1. Ge(100)-(2×1) with one H on each dimer atom and adsorbed H2O, adsorbed without dissociation, 0.78/nm²: RPA+rSE@PBEsol//r2SCAN+rVV10 (remark: not checked against measurements) adsorption energy (negative if bound) -0.26 eV
2. reaction Cu(CH3CH(CH2)CH3)* + H* → Cu* + CH3CH(CH3)CH3* on Al-terminated θ-CuAl2(001): rev-vdW-DF2 Cu-C distance in the transition state (breaking bond) 2.10 Å, C-H distance in the transition state (forming bond) 1.70 Å, magnitude of the transition state's imaginary frequency (rigid slab) 1061 cm-1, net Bader charge on the adsorbate in the transition state -0.88 e, zero-point correction to the forward barrier 0.01 eV
3. OH/H-terminated Si(100)-(2×1), one OH and one H per dimer with the OH all on one side of the row, with 2.5 OH per nm² replaced by Cl, reaction OH(surface) + HCl(g) → Cl(surface) + H2O(g), 1.18 nm^2 surface supercell: rev-vdW-DF2//r2SCAN+rVV10 (remark: r2SCAN+rVV10 missed its lab check on metals) mean reaction energy (from zero up to this coverage) -0.21 eV, mean reaction energy (from 1.7 per nm² up to this coverage) -0.18 eV
4. gaseous Ge(SiH3)4, name: tetrakis(silyl)germane: B2GP-PLYP-D3(BJ)//ωB97X-D3(BJ) vertical ionization energy 9.53 eV
5. reaction Mo(N(CH3)2)* → Mo(CH3NCH2)* + H* on Si-terminated Mo3Si(110): harmonic transition-state theory on r2SCAN+rVV10//rev-vdW-DF2 (remark: the same calculation in rev-vdW-DF2 missed its lab check on barriers; the barrier may be too low, as DFT didn't follow the whole path) log10 of the forward rate constant in s⁻¹ (200 °C) 5.9, log10 of the forward rate constant in s⁻¹ (300 °C) 7.3, log10 of the forward rate constant in s⁻¹ (400 °C) 8.4, log10 of the backward rate constant in s⁻¹ (300 °C, per site at unit coverages) 10.2
6. C11b WSi2 with W substituted on Si sites at the (114)[1-10] symmetric tilt grain boundary, substituting on the most open Si site, one antisite atom per 0.82 nm²: DFT-r2SCAN (remark: not checked against measurements; the antisite atom relaxes over 1 Å off that site) segregation energy from a substitutional site in bulk WSi2 (negative if bound) -2.66 eV
7. a-InGaZnO4 (cooling rate 3 K/ps), Ga atom (with a share of the trapped electrons; neighbours O at 1.85, 1.86 and 1.95 Å; nearest metal In at 2.62 Å; 1.54 Å from the defect) at an O vacancy (charge 0; the missing O was bonded to 2 In and 1 Ga; nearest metals Ga at 1.5 Å, In at 1.8 Å, In at 2.4 Å, Zn at 3.2 Å and Zn at 3.2 Å): HSE06 on r2SCAN geometries (remark: such values missed their lab check; a learned potential made the glass) quadrupole coupling C_Q of ⁷¹Ga 20.4 MHz, field-gradient asymmetry η 0.72
8. pristine anatase TiO2(101), ordered monolayer of the carboxylic acid C13H10O2 (R-COOH → RCOO* + H*, R = biphenyl-4-yl, H* on a surface anion): optB88-vdW on rev-vdW-DF2 geometries (remark: not checked against measurements; a small difference, which magnifies errors; at one density or more, protons moved, so the layer isn't quite the equation's product) reaction energy per added molecule (on going from 2.58 to 3.45 per nm², negative if favourable) -2.5 eV, reaction energy per added molecule (on going from 3.45 to 5.17 per nm², negative if favourable) -1.0 eV
9. reaction Ir(EtCp)(chd)(g) + 13 NH3(g) → Ir(s) + 13 HCN(g) + 43/2 H2(g), chd: 1,3-cyclohexadiene: CCSD(T) with measured sublimation enthalpies reaction enthalpy at 298 K 22.05 eV
10. gaseous Si(nBu)Cl3, name: butyltrichlorosilane: B2GP-PLYP-D3(BJ)//ωB97X-D3(BJ) adiabatic electron affinity 0.25 eV
11. the gas-phase dissociative ionization e⁻ + SnCl(OH) → SnCl + OH⁺ + 2 e⁻: ωB97M-V//ωB97X-D3(BJ) (remark: not checked against measurements) thermochemical threshold energy at 0 K 16.95 eV
12. gas-phase reaction Co(iPr-amd)2 → CoH(iPr-amd) + CH3CH(CH3)NC(CH3)NC(CH3)CH3, iPr-amd: N,N'-diisopropylacetamidinate: PBE0-D3(BJ) (remark: the same calculation in ωB97M-V missed its lab check on main-group barriers; the saddle lies below the separated products) activation enthalpy at 298 K (one step) 154.9 kJ/mol, activation entropy at 298 K and 1 bar (one step) -22 J/(mol K)
13. non-crystalline Ga-Zn oxide of metal composition Ga:Zn = 1:1, O atom (bonded to 2 Ga and 2 Zn; to 2 Ga and 1 Zn without the defect; 3.89 Å from the defect) at interstitial H (charge -1; as H on metal; nearest metals Ga at 1.6 Å, Ga at 2.2 Å, Ga at 3.0 Å, Zn at 3.1 Å and Zn at 3.3 Å): LAK on r2SCAN geometries (remark: such values missed their lab check; a learned potential made the glass; usually not the lowest form at this charge; the sign means little, as η is near 1) quadrupole coupling C_Q of ¹⁷O -1.48 MHz
14. INT2 structure on the aqueous-phase pathway for V–O scission of VO(OH)2-OVO(OH)2 (a molecular model of V2O5) by the HF2⁻ anion, 3 further explicit waters, etchant at 1 mol/L, a path on which the metal first binds the new group; at this point: with the bond whole and a new group other than water on the metal: B3LYP-D4/C-PCM V-O distance (bond to the leaving group) 1.984 Å
15. gas-phase addition of H2 to MoOCl4 to form MoH(OH)Cl4: ωB97X-D3(BJ) activation entropy at 298 K and 1 bar (from separated reactants, singlet path) -113.3 J/(mol K), zero-point contribution to the activation enthalpy (from separated reactants, singlet path) 12.9 kJ/mol
16. beta-silicon nitride [P63/m, No. 176], complex of a carbon dopant on a silicon site and a hafnium dopant on a silicon site (C(Si)–Hf(Si)), charge -1, C1 but nearly Cs symmetry, local vibrational mode: the only one, mainly a stretch of N-C: HSE06 at r2SCAN's lattice harmonic wavenumber 1294 cm-1